Simulation summary

* amorphous SiBCN with 8% H (modelled as Si28B24N54C8H10), reaction B-C + HF → B-F + H-C of one molecule with one B-C bond, at one 1.61 Å bond picked as typical, with the attacked B bonded to 2 N and 1 C, and the leaving C to 1 B and 3 Si at angles of 102°, 110° and 132° to the bond: r2SCAN on r2SCAN+rVV10 geometries (remark: not checked against measurements; the glass is a bond-switching model; this glass's gap and easiest reactions may be those of defects) energy of the pre-reaction complex relative to the gas-phase molecule and the bare glass -0.58 eV
* porous OSG (SiCOH) network of composition Si27C18O45H54 with three Si atoms for every two methyl groups, reaction Si-O + H2O → Si-OH + H-O of one molecule with one Si-O bond, at one 1.61 Å bond picked for a low transition state, with the attacked Si bonded to 4 O, and the leaving O to 2 Si at an angle of 148° to the bond: PBE0-D3(BJ) on r2SCAN+rVV10 geometries (remark: not checked against measurements; the glass is a bond-switching model) energy of the pre-reaction complex relative to the gas-phase molecule and the bare glass -0.29 eV
* silicon-rich amorphous SiN:H network in which H makes up 13% of the atoms (Si52N56H16 cell), reaction Si-N + NH3 → Si-NH2 + H-N of one molecule with one Si-N bond, at one 1.78 Å bond picked as typical, with the attacked Si bonded to 3 N and 1 Si, and the leaving N to 3 Si at angles of 116° and 122° to the bond: r2SCAN on r2SCAN+rVV10 geometries (remark: not checked against measurements; the glass is a bond-switching model) energy of the pre-reaction complex relative to the gas-phase molecule and the bare glass -0.36 eV
* amorphous SiCN:H with a hydrogen content of 39 at.% (simulation cell Si36N22C28H54), reaction Si-H + HBr → Si-Br + H2 of one molecule with one Si-H bond, at one 1.49 Å bond picked as typical, with the attacked Si bonded to 2 H and 2 C, and the leaving H to 1 Si: r2SCAN on r2SCAN+rVV10 geometries (remark: not checked against measurements; the glass is a bond-switching model) energy of the pre-reaction complex relative to the gas-phase molecule and the bare glass -0.08 eV
* amorphous Hf2Si2O5N2, reaction Si-N + HF → Si-F + H-N of one molecule with one Si-N bond, at one 1.7 Å bond picked as typical, with the attacked Si bonded to 2 O and 2 N, and the leaving N to 3 Si at angles of 122° and 123° to the bond: r2SCAN+rVV10 (remark: not checked against measurements; a learned potential made the glass; other bonds change too; the search is unsure in glasses with a metal) energy of the pre-reaction complex relative to the gas-phase molecule and the bare glass -0.89 eV
* amorphous HfO2 network, reaction Hf-O + H2 → Hf-H + H-O of one molecule with one Hf-O bond, at one 2.2 Å bond picked as typical, with the attacked Hf bonded to 8 O, and the leaving O to 3 Hf at angles of 103° and 144° to the bond: rev-vdW-DF2 on r2SCAN+rVV10 geometries (remark: not checked against measurements; a learned potential made the glass; the search is unsure in glasses with a metal) energy of the pre-reaction complex relative to the gas-phase molecule and the bare glass 0.44 eV
* amorphous As2Se3, reaction As-As + H2O → As-OH + H-As of one molecule with one As-As bond, at one 2.52 Å bond picked for a low transition state, with the attacked As bonded to 2 Se and 1 As, and the leaving As to 2 Se and 1 As at angles of 86° and 96° to the bond: r2SCAN on r2SCAN+rVV10 geometries (remark: not checked against measurements; a learned potential made the glass; includes a lasting rearrangement of the glass) energy of the pre-reaction complex relative to the gas-phase molecule and the bare glass 0.70 eV
* amorphous SiO2 network, reaction Si-O + H2 → Si-H + H-O of one molecule with one Si-O bond, at one 1.65 Å bond picked for a low transition state, with the attacked Si bonded to 4 O, and the leaving O to 2 Si at an angle of 157° to the bond: rev-vdW-DF2 on r2SCAN+rVV10 geometries (remark: not checked against measurements; a learned potential made the glass) energy of the pre-reaction complex relative to the gas-phase molecule and the bare glass 0.09 eV
* organosilicate glass (SiCOH) with one methyl group to three Si (modelled as Si30C10O55H30), reaction Si-CH3 + H2 → Si-H + CH4 of one molecule with one Si-CH3 bond, at one 1.83 Å bond picked for a low product, with the attacked Si bonded to 3 O and 1 C, and the leaving C to 3 H and 1 Si at angles of 110°, 111° and 112° to the bond: rev-vdW-DF2 on r2SCAN+rVV10 geometries (remark: not checked against measurements; the glass is a bond-switching model) energy of the pre-reaction complex relative to the gas-phase molecule and the bare glass 0.25 eV
* fluorinated silica glass (SiOF) at 7 at.% F (simulated as Si36F8O68), reaction Si-O + H2 → Si-H + H-O of one molecule with one Si-O bond, at one 1.62 Å bond picked as typical, with the attacked Si bonded to 4 O, and the leaving O to 2 Si at an angle of 128° to the bond: r2SCAN on r2SCAN+rVV10 geometries (remark: not checked against measurements; the glass is a bond-switching model) energy of the pre-reaction complex relative to the gas-phase molecule and the bare glass -0.05 eV
* amorphous Si3N4 network, reaction Si-N + H2S → Si-SH + H-N of one molecule with one Si-N bond, at one 1.81 Å bond picked as typical, with the attacked Si bonded to 4 N, and the leaving N to 3 Si at angles of 114° and 125° to the bond: rev-vdW-DF2 on r2SCAN+rVV10 geometries (remark: not checked against measurements; a learned potential made the glass; other bonds change too) energy of the pre-reaction complex relative to the gas-phase molecule and the bare glass 3.58 eV
* amorphous MgSiO3 network, reaction Mg-O + HF → Mg-F + H-O of one molecule with one Mg-O bond, at one 2.02 Å bond picked for a low product, with the attacked Mg bonded to 5 O, and the leaving O to 1 Si and 2 Mg at angles of 91° and 137° to the bond: PBE0-D3(BJ) on r2SCAN+rVV10 geometries (remark: not checked against measurements; a learned potential made the glass; other bonds change too; the search is unsure in glasses with a metal; counted from a lower form of the glass) energy of the pre-reaction complex relative to the gas-phase molecule and the bare glass -1.04 eV
* OH-containing amorphous SiO2 (OH/Si molar ratio 1/6, cell composition Si36O75H6), reaction Si-OH + H2O → Si-OH + H2O of one molecule with one Si-OH bond, at one 1.62 Å bond picked for a low transition state, with the attacked Si bonded to 4 O, and the leaving O to 1 H and 1 Si at an angle of 114° to the bond: rev-vdW-DF2 on r2SCAN+rVV10 geometries (remark: not checked against measurements; the glass is a bond-switching model) energy of the pre-reaction complex relative to the gas-phase molecule and the bare glass -0.81 eV
* amorphous SiOₓ with x = 1.5 (modelled as Si44O66), reaction Si-Si + H2O → Si-OH + H-Si of one molecule with one Si-Si bond, at one 2.31 Å bond picked as typical, with the attacked Si bonded to 1 O and 3 Si, and the leaving Si to 3 O and 1 Si at angles of 105°, 111° and 116° to the bond: r2SCAN on r2SCAN+rVV10 geometries (remark: not checked against measurements; the glass is a bond-switching model) energy of the pre-reaction complex relative to the gas-phase molecule and the bare glass -0.45 eV
* hydrogenated amorphous silicon nitride (SiN:H) with 20% H (modelled as Si44N62H26), reaction Si-N + CH3OH → Si-OCH3 + H-N of one molecule with one Si-N bond, at one 1.76 Å bond picked as typical, with the attacked Si bonded to 4 N, and the leaving N to 3 Si at angles of 120° and 122° to the bond: PBE0-D3(BJ) on r2SCAN+rVV10 geometries (remark: not checked against measurements; the glass is a bond-switching model; other bonds change too; includes a lasting rearrangement of the glass) energy of the pre-reaction complex relative to the gas-phase molecule and the bare glass 0.53 eV
* phosphosilicate glass (PSG) with P:Si = 1:8 (Si32P4O74 model), reaction P-O + H2O → P-OH + H-O of one molecule with one P-O bond, at one 1.59 Å bond picked as typical, with the attacked P bonded to 4 O, and the leaving O to 2 P at an angle of 133° to the bond: PBE0-D3(BJ) on r2SCAN+rVV10 geometries (remark: not checked against measurements; the glass is a bond-switching model) energy of the pre-reaction complex relative to the gas-phase molecule and the bare glass -0.47 eV
* amorphous GeO2 network, reaction Ge-O + H2O → Ge-OH + H-O of one molecule with one Ge-O bond, at one 1.75 Å bond picked as typical, with the attacked Ge bonded to 4 O, and the leaving O to 2 Ge at an angle of 122° to the bond: r2SCAN on r2SCAN+rVV10 geometries (remark: not checked against measurements; a learned potential made the glass; other bonds change too) energy of the pre-reaction complex relative to the gas-phase molecule and the bare glass -0.38 eV
* amorphous Si2N2O network, reaction Si-O + H2 → Si-H + H-O of one molecule with one Si-O bond, at one 1.64 Å bond picked for a low transition state, with the attacked Si bonded to 1 O and 3 N, and the leaving O to 2 Si at an angle of 115° to the bond: r2SCAN on r2SCAN+rVV10 geometries (remark: not checked against measurements; a learned potential made the glass) energy of the pre-reaction complex relative to the gas-phase molecule and the bare glass 0.12 eV
* amorphous hydrogenated silicon carbide (a-SiC:H) containing 42 at.% hydrogen (Si40C44H60 model), reaction Si-C + H2O → Si-OH + H-C of one molecule with one Si-C bond, at one 1.92 Å bond picked for a low transition state, with the attacked Si bonded to 1 H and 3 C, and the leaving C to 4 Si at angles of 82°, 110° and 130° to the bond: rev-vdW-DF2 on r2SCAN+rVV10 geometries (remark: not checked against measurements; the glass is a bond-switching model) energy of the pre-reaction complex relative to the gas-phase molecule and the bare glass 0.14 eV
* a-SiO_x with x = 1.75 (simulation cell: Si40O70), reaction Si-Si + H2O → Si-OH + H-Si of one molecule with one Si-Si bond, at one 2.29 Å bond picked for a low transition state and as typical, with the attacked Si bonded to 3 O and 1 Si, and the leaving Si to 3 O and 1 Si at angles of 100°, 109° and 120° to the bond: r2SCAN on r2SCAN+rVV10 geometries (remark: not checked against measurements; the glass is a bond-switching model) energy of the pre-reaction complex relative to the gas-phase molecule and the bare glass 0.41 eV
* H-free amorphous silicon oxycarbide with 9 at.% C (Si42C10O64 model), reaction Si-O + H2O → Si-OH + H-O of one molecule with one Si-O bond, at one 1.63 Å bond picked as typical, with the attacked Si bonded to 3 O and 1 C, and the leaving O to 2 Si at an angle of 139° to the bond: rev-vdW-DF2 on r2SCAN+rVV10 geometries (remark: not checked against measurements; the glass is a bond-switching model; other bonds change too) energy of the pre-reaction complex relative to the gas-phase molecule and the bare glass 0.52 eV
* amorphous Ta2O5 network, reaction Ta-O + NH3 → Ta-NH2 + H-O of one molecule with one Ta-O bond, at one 2.04 Å bond picked for a low transition state, with the attacked Ta bonded to 6 O, and the leaving O to 2 Ta at an angle of 159° to the bond: r2SCAN+rVV10 (remark: not checked against measurements; a learned potential made the glass; other bonds change too; the search is unsure in glasses with a metal; includes a lasting rearrangement of the glass) energy of the pre-reaction complex relative to the gas-phase molecule and the bare glass -0.79 eV
* amorphous TiO2 network, reaction Ti-O + NH3 → Ti-NH2 + H-O of one molecule with one Ti-O bond, at one 1.82 Å bond picked as typical, with the attacked Ti bonded to 5 O, and the leaving O to 2 Ti at an angle of 146° to the bond: PBE0-D3(BJ) on r2SCAN+rVV10 geometries (remark: not checked against measurements; a learned potential made the glass; other bonds change too; the search is unsure in glasses with a metal) energy of the pre-reaction complex relative to the gas-phase molecule and the bare glass 1.13 eV
* methylated silica glass (SiCOH) with equal numbers of methyl groups and Si atoms (simulation cell Si22C22O33H66), reaction Si-O + NH3 → Si-NH2 + H-O of one molecule with one Si-O bond, at one 1.63 Å bond picked as typical, with the attacked Si bonded to 3 O and 1 C, and the leaving O to 2 Si at an angle of 133° to the bond: r2SCAN+rVV10 (remark: not checked against measurements; the glass is a bond-switching model) energy of the pre-reaction complex relative to the gas-phase molecule and the bare glass -0.15 eV
* hydrogenated amorphous silicon carbonitride (SiCN:H) with 21% H (modelled as Si46N32C26H28), reaction Si-H + H2O → Si-OH + H2 of one molecule with one Si-H bond, at one 1.46 Å bond picked as typical, with the attacked Si bonded to 1 H and 3 N, and the leaving H to 1 Si: r2SCAN+rVV10 (remark: not checked against measurements; the glass is a bond-switching model; other bonds change too; this glass's gap and easiest reactions may be those of defects) energy of the pre-reaction complex relative to the gas-phase molecule and the bare glass -0.38 eV
* amorphous Al2SiO5 network, reaction Al-O + H2O → Al-OH + H-O of one molecule with one Al-O bond, at one 1.87 Å bond picked as typical, with the attacked Al bonded to 5 O, and the leaving O to 4 Al at angles of 84°, 123° and 138° to the bond: PBE0-D3(BJ) on r2SCAN+rVV10 geometries (remark: not checked against measurements; a learned potential made the glass; other bonds change too; the search is unsure in glasses with a metal) energy of the pre-reaction complex relative to the gas-phase molecule and the bare glass -0.42 eV
* amorphous Al2O3 network, reaction Al-O + NH3 → Al-NH2 + H-O of one molecule with one Al-O bond, at one 1.91 Å bond picked as typical, with the attacked Al bonded to 5 O, and the leaving O to 4 Al at angles of 91°, 92° and 156° to the bond: rev-vdW-DF2 on r2SCAN+rVV10 geometries (remark: not checked against measurements; a learned potential made the glass; other bonds change too; the search is unsure in glasses with a metal; the starting state may be no true minimum) energy of the pre-reaction complex relative to the gas-phase molecule and the bare glass 0.98 eV
* amorphous Y2Si2O7 network, reaction Y-O + H2O → Y-OH + H-O of one molecule with one Y-O bond, at one 2.19 Å bond picked as typical, with the attacked Y bonded to 7 O, and the leaving O to 1 Si and 2 Y at angles of 108° and 141° to the bond: r2SCAN on r2SCAN+rVV10 geometries (remark: not checked against measurements; a learned potential made the glass; other bonds change too; the search is unsure in glasses with a metal) energy of the pre-reaction complex relative to the gas-phase molecule and the bare glass 0.53 eV
* hybrid organosilica glass (SiCOH) with CH2 substituted for one in four bridging oxygens (simulation cell Si32C16O48H32), reaction Si-C + H2O → Si-OH + H-C of one molecule with one Si-C bond, at one 1.86 Å bond picked as typical, with the attacked Si bonded to 3 O and 1 C, and the leaving C to 2 H and 2 Si at angles of 106°, 109° and 117° to the bond: r2SCAN+rVV10 (remark: not checked against measurements; the glass is a bond-switching model) energy of the pre-reaction complex relative to the gas-phase molecule and the bare glass -0.45 eV
* Si40O40N18C10H14 model of amorphous SiOCN with 11 at.% hydrogen, reaction Si-C + HF → Si-F + H-C of one molecule with one Si-C bond, at one 1.84 Å bond picked for a low transition state, with the attacked Si bonded to 2 O, 1 N and 1 C, and the leaving C to 4 Si at angles of 96°, 103° and 119° to the bond: r2SCAN+rVV10 (remark: not checked against measurements; the glass is a bond-switching model) energy of the pre-reaction complex relative to the gas-phase molecule and the bare glass -0.53 eV
* borophosphosilicate glass with three B and two P to 14 Si (modelled as Si28B6P4O75), reaction B-O + H2O → B-OH + H-O of one molecule with one B-O bond, at one 1.36 Å bond picked for a low transition state, with the attacked B bonded to 3 O, and the leaving O to 1 B and 1 Si at an angle of 160° to the bond: r2SCAN on r2SCAN+rVV10 geometries (remark: not checked against measurements; the glass is a bond-switching model) energy of the pre-reaction complex relative to the gas-phase molecule and the bare glass -0.36 eV
* a-Si:H supercell of composition H12Si108 (hydrogen atomic fraction 10%), reaction Si-H + H2 → Si-H + H2 of one molecule with one Si-H bond, at one 1.5 Å bond picked as typical, with the attacked Si bonded to H at 1.50, Si at 2.38, Si at 2.39 and Si at 2.41 Å, and the leaving H to 1 Si: r2SCAN on r2SCAN+rVV10 geometries (remark: not checked against measurements; a learned potential made the glass; some cells of the glass have a lower form) energy of the pre-reaction complex relative to the gas-phase molecule and the bare glass 0.23 eV